Computed values

compound  symmetry  case  method  remark  ³¹P isotropic hyperfine interaction a_iso [MHz]  ³¹P anisotropic hyperfine coupling constant b (A∥ = a + 2b) [MHz]
zinc-blende GaP  F-43m  S on P's site next to S on P's site, charge +1, spin 1/2, about C2v symmetry, nucleus: P with 4 Ga at 2.35 to 2.36 Å, 9.75 Å from the atom with the most spin, mean of 2 alike  PBEsol on HSE06 geometries  this charge is never the stable one; rough, as it's sensitive to the k-mesh; the isotropic part lacks core polarization; in a test radical the isotropic part was over 25% off the all-electron value  49.1  1.07
ZB InP  -  (P_In–V_In) defect complex, charge 0, spin 1/2, about Cs symmetry, nucleus: P with 4 P at 2.18 to 2.27 Å, part of the defect, 6.6 Å from the atom with the most spin  DD-PBE0 on HSE06 geometries  a lower, rearranged state exists; the isotropic part lacks core polarization  -3.28  0.32